Calculated properties

formula  system  functional  remark  shift of the onset of the O K-edge absorption (relative to the same atom without the defect) [eV]  shift of the centroid of the O K-edge absorption (relative to the same atom without the defect) [eV]
amorphous mixed oxide of indium, gallium and zinc in the atomic proportions 1:1:4  O atom (of a hydroxyl; neighbours Ga at 1.90 Å (which has 4 O), Zn at 2.04 Å (4 O); H at 0.981 Å; 0.98 Å from the defect) at interstitial H (charge +1; as a hydroxyl; nearest metals Ga at 2.4 Å, Zn at 2.6 Å, In at 2.6 Å, Ga at 3.1 Å and Ga at 3.5 Å)  r2SCAN with a full core hole  such values missed their lab check; a learned potential made the glass  2.11  0.87
amorphous In-Ga-Zn oxide (In:Ga:Zn = 5:1:3)  O atom (neighbours Ga at 1.84 Å (which has 4 O), Zn at 1.94 Å (4 O), In at 2.08 Å (5 O); 3.46 Å from the defect) at an O vacancy (charge +2; the missing O was bonded to 3 In and 1 Zn; nearest metals Zn at 2.1 Å, In at 2.5 Å, In at 2.8 Å, In at 2.9 Å and Zn at 3.2 Å)  r2SCAN with a full core hole  such values missed their lab check; a learned potential made the glass; includes a lasting rearrangement of the glass  -0.31  0.21
amorphous In-Ga-Zn oxide (In:Ga:Zn = 10:1:1)  O atom (neighbours Ga at 1.86 Å (which has 4 O), In at 2.06 Å (5 O), In at 2.17 Å (3 O); 3.22 Å from the defect) at an O vacancy (charge 0; the missing O was bonded to 3 In; nearest metals In at 1.4 Å, In at 2.1 Å, In at 2.2 Å, In at 3.2 Å and In at 3.6 Å)  r2SCAN with half a core hole  such values missed their lab check; a learned potential made the glass  -0.45  -0.21
amorphous InGaZnO4 (cooled at 270 K/ps)  O atom (of a hydroxyl; neighbours Zn at 2.00 Å (which has 4 O), In at 2.16 Å (5 O), In at 2.60 Å (6 O); H at 0.977 Å; 0.98 Å from the defect) at interstitial H (charge +1; as a hydroxyl; nearest metals Zn at 2.3 Å, In at 2.5 Å, Zn at 2.8 Å, In at 2.9 Å and Zn at 3.1 Å)  r2SCAN with a full core hole  such values missed their lab check; a learned potential made the glass  2.08  0.80
amorphous In-Ga-Zn oxide (In:Ga:Zn = 1:1:2)  O atom (of a hydroxyl; neighbours Zn at 1.92 Å (which has 4 O), Zn at 2.01 Å (4 O), In at 2.45 Å (6 O); H at 0.988 Å; 0.99 Å from the defect) at interstitial H (charge +1; as a hydroxyl; nearest metals Zn at 2.3 Å, Zn at 2.5 Å, Ga at 2.5 Å, In at 2.9 Å and Ga at 3.0 Å)  r2SCAN with half a core hole  such values missed their lab check; a learned potential made the glass  2.13  1.19
amorphous In2O3  O atom (neighbours In at 2.01 Å (which has 5 O), In at 2.06 Å (5 O), In at 2.12 Å (6 O); 2.94 Å from the defect) at an O vacancy (charge +2; the missing O was bonded to 4 In; nearest metals In at 2.5 Å, In at 2.6 Å, In at 2.6 Å, In at 2.8 Å and In at 3.3 Å)  r2SCAN with half a core hole  such values missed their lab check; a learned potential made the glass  -0.07  0.26
amorphous mixed oxide of indium, gallium and zinc in the atomic proportions 2:1:2  O atom (neighbours Ga at 1.88 Å (which has 4 O), Zn at 2.07 Å (4 O), In at 2.25 Å (6 O), In at 2.37 Å (5 O); 2.31 Å from the defect) at an O vacancy (charge +2; the missing O was bonded to 2 In and 1 Zn; nearest metals In at 2.1 Å, In at 2.4 Å, Zn at 2.7 Å, Ga at 3.1 Å and Zn at 3.4 Å)  r2SCAN with a full core hole  such values missed their lab check; a learned potential made the glass  -0.98  -0.42
Ga2O3 in the amorphous state  O atom (neighbours Ga at 1.85 Å (which has 4 O), Ga at 1.89 Å (4 O), Ga at 2.05 Å (5 O); 3.57 Å from the defect) at an O vacancy (charge 0; the missing O was bonded to 2 Ga; nearest metals Ga at 1.3 Å, Ga at 1.6 Å, Ga at 3.0 Å, Ga at 3.5 Å and Ga at 3.7 Å)  LAK with a full core hole on r2SCAN geometries  such values missed their lab check; a learned potential made the glass; includes a lasting rearrangement of the glass  -0.41  0.28
amorphous ternary oxide containing indium and gallium in a mole ratio of 1 to 1  O atom (neighbours Ga at 1.89 Å (which has 4 O), In at 2.08 Å (4 O), In at 2.18 Å (5 O); 2.12 Å from the defect) at an O vacancy (charge +2; the missing O was bonded to 2 In and 1 Ga; nearest metals In at 2.2 Å, In at 2.4 Å, Ga at 2.8 Å, Ga at 3.1 Å and Ga at 3.4 Å)  r2SCAN with half a core hole  such values missed their lab check; a learned potential made the glass; includes a lasting rearrangement of the glass  -0.33  0.07
amorphous mixed oxide of indium, gallium and zinc in the atomic proportions 1:3:2  O atom (of a hydroxyl; neighbours Zn at 1.94 Å (which has 4 O), Zn at 1.98 Å (4 O), Zn at 2.16 Å (4 O); H at 0.998 Å; 1.0 Å from the defect) at interstitial H (charge +1; as a hydroxyl; nearest metals Zn at 2.2 Å, Zn at 2.4 Å, Ga at 2.4 Å, Zn at 2.5 Å and Zn at 2.5 Å)  LAK with a full core hole on r2SCAN geometries  such values missed their lab check; a learned potential made the glass  1.58  0.86
amorphous mixed oxide of indium, gallium and zinc in the atomic proportions 1:2:1  O atom (neighbours Ga at 1.83 Å (which has 4 O), Ga at 1.89 Å (4 O), Zn at 1.92 Å (4 O); 2.41 Å from the defect) at an O vacancy (charge 0; the missing O was bonded to 3 Ga; nearest metals Ga at 1.5 Å, Ga at 1.7 Å, Ga at 2.6 Å, Ga at 3.4 Å and Zn at 3.4 Å)  r2SCAN with a full core hole  such values missed their lab check; a learned potential made the glass  0.07  -0.24
amorphous In-Ga-Zn oxide (In:Ga:Zn = 5:1:6)  O atom (neighbours In at 2.07 Å (which has 5 O), In at 2.07 Å (5 O), In at 2.12 Å (5 O); 2.74 Å from the defect) at an O vacancy (charge +2; the missing O was bonded to 1 In, 1 Ga and 1 Zn; nearest metals Zn at 2.4 Å, Ga at 2.7 Å, In at 2.8 Å, Zn at 3.2 Å and Zn at 3.3 Å)  r2SCAN with a full core hole  such values missed their lab check; a learned potential made the glass  -0.16  0.17
amorphous mixed oxide of indium, gallium and zinc in the atomic proportions 3:1:2  O atom (of a hydroxyl; neighbours In at 2.32 Å (which has 6 O), In at 2.34 Å (6 O), In at 2.36 Å (6 O); H at 0.972 Å; 0.97 Å from the defect) at interstitial H (charge +1; as a hydroxyl; nearest metals In at 2.6 Å, In at 2.6 Å, In at 2.7 Å, In at 3.1 Å and In at 3.3 Å)  r2SCAN with half a core hole  such values missed their lab check; a learned potential made the glass  2.50  1.34